[HSE] Mo3Os2Te8W in P1: formation energy per atom = -0.30 eV atom⁻¹
[r²SCAN] corundum-type O3Ti2: formation energy per atom = -3.17 eV atom⁻¹; vs expt.: formation enthalpy = -1520 kJ/mol (298 K)
[r²SCAN+SOC] Ca8Rh in Fm-3m: formation energy per atom = -0.14 eV atom⁻¹
[r²SCAN] AgAl12Cu4IrPt2 in Cm (remark: doubtful: it includes the strain energy of another functional's geometry): formation energy per atom = -0.50 eV atom⁻¹
[mBEEF] Cl2GeY2 in P-3m1 (remark: doubtful: it includes the strain energy of another functional's geometry): formation energy per atom = -1.88 eV atom⁻¹
[LDA] NbCrTe5 in P21/m (remark: doubtful: it includes the strain energy of another functional's geometry): formation energy per atom = -0.23 eV atom⁻¹
[GGA-PBEsol] Al2Co4ScZr in P4/mmm: formation energy per atom = -0.45 eV atom⁻¹
[r²SCAN+D3(BJ)] O2Se3TeZr3 in Cm: formation energy per atom = -2.05 eV atom⁻¹
[SCAN] AuBr4Na5 in C2/m (remark: doubtful: it includes the strain energy of another functional's geometry): formation energy per atom = -1.54 eV atom⁻¹
[r²SCAN] Ag4Cu3Ni2 in C2/m: formation energy per atom = 0.13 eV atom⁻¹
[rVV10] Mn2CoS3O3 in Cm: formation energy per atom = -0.97 eV atom⁻¹
[GGA-PBEsol] AgBi2NaO16W4 in Cm: formation energy per atom = -1.91 eV atom⁻¹
[HSE] HfNb2Sb in Cmcm (remark: doubtful: it includes the strain energy of another functional's geometry): formation energy per atom = -0.40 eV atom⁻¹
[PET-OMat-S (machine-learned potential)] GeTiZr in I4/mmm: formation energy per atom = -0.74 eV atom⁻¹
[optB86b-vdW] TaV3Fe4P4 in Pm (remark: doubtful: it includes the strain energy of another functional's geometry): formation energy per atom = -0.86 eV atom⁻¹
[LDA] Sc5GeSeS4 in C2/m (remark: doubtful: it includes the strain energy of another functional's geometry): formation energy per atom = -1.91 eV atom⁻¹
[r²SCAN] C4Li3N4Na in Pm (remark: doubtful: the cell isn't fully relaxed): formation energy per atom = -0.37 eV atom⁻¹
[HSE] Cd4Hg3S8Zn in Pm: formation energy per atom = -0.60 eV atom⁻¹
[HSE] Co3Zn in R-3m (remark: doubtful: it includes the strain energy of another functional's geometry): formation energy per atom = -0.04 eV atom⁻¹
[r²SCAN+SOC] Au3GaSn in P21/m (remark: doubtful: it includes the strain energy of another functional's geometry): formation energy per atom = -0.11 eV atom⁻¹
[GGA-PBEsol] GeInN2Zr4 in P-6m2: formation energy per atom = -1.27 eV atom⁻¹
[LDA] BaGa2O4 in Fd-3m (remark: doubtful: it includes the strain energy of another functional's geometry): formation energy per atom = -2.20 eV atom⁻¹
[GGA-PBEsol] CaYSeS in R3m: formation energy per atom = -2.06 eV atom⁻¹
[GGA-PBEsol] AuSnSb2 in Cmmm: formation energy per atom = -0.06 eV atom⁻¹